Calculated properties

Compound, Symmetry, System, Theory, Remark, Cell volume per atom [Å3/atom]
orthorhombic MnLa2KO5, Immm, ferromagnetic alignment, r²SCAN, -, 15.3
tetragonal Pd4MnW, P4/mmm, -, r²SCAN, not the ground state, 15.0